First-principles data

Zn$_2$ZrMg (P4/mmm), (110) face, slab thickness = 10.9 Å
functional: r²SCAN+SOC
electron work function: 3.86 eV

NbW$_2$TiSe$_8$ (P$\bar{6}$m2), tantalum-on-tungsten substitution (Ta$_{\mathrm{W}}$), 1 in every 8 substituted
functional: DFT-HSE06
remark: doubtful: it includes the strain energy of another functional's geometry
substitution energy E$_{sub}$: -0.97 eV

SnTi$_2$In$_3$O$_6$ (C2/m)
functional: DFT-PBEsol
enthalpy of mixing ΔH$_{mix}$ from the R$\bar{3}$m end members InSnO$_2$ and InTiO$_2$: -61.56 meV per atom
Hill-averaged Poisson ratio: 0.310
polycrystalline longitudinal sound velocity: 5.679 km s⁻¹
polycrystalline transverse sound velocity: 2.978 km s⁻¹
θ$_D$ from elastic constants: 406.3 K

CdPb$_3$SSe$_3$ (Cm), (010) face, slab thickness = 8.4 Å
functional: SevenNet-0 (machine-learned potential)
surface energy: 0.17 J m-2

NiZr$_2$S$_4$ (Cm), (010) face, slab thickness = 5.5 Å
functional: r²SCAN+rVV10
IP: 4.69 eV

Sc2HfIn3 (P4/mmm), (101) surface, 9.2 Å film
functional: r²SCAN+D3(BJ)-ATM
surface energy: 1.54 J m-2

Ag$_3$Pt (I4/mmm), (100) face, slab thickness = 8.1 Å
functional: DFT-PBEsol
electron work function: 4.80 eV

Cu$_2$Rh$_3$Y (P6/mmm), lanthanum-on-yttrium substitution (La$_{\mathrm{Y}}$), 1 in every 6 substituted
functional: DFT-PBEsol
electronic density of states near the Fermi level (within about 0.4 eV): 0.938 states/eV per atom

LaCaS$_2$ (P4/mmm), (110) face, slab thickness = 14.3 Å
functional: DFT-r2SCAN
electronic density of states near the Fermi level (within about 0.2 eV): 0.353 states/eV per atom

C15 Co$_2$Ti, tin-on-cobalt substitution (Sn$_{\mathrm{Co}}$), 1 in every 16 substituted
functional: r²SCAN-L
electronic density of states near the Fermi level (within about 0.4 eV): 1.411 states/eV per atom

Ca$_4$N$_2$Se (Cmcm)
functional: DFT-r2SCAN
a-axis lattice constant: 3.734 Å
cell parameter along the b axis: 12.24 Å
lattice constant c: 12.16 Å

corundum-type V2O3 (R-3c), (10-11) surface, 4.0 Å film
functional: DFT-PBEsol
remark: doubtful
electron work function: 4.26 eV
observed: V2O3 (R-3c): work function 4.9 eV (average for clean surface)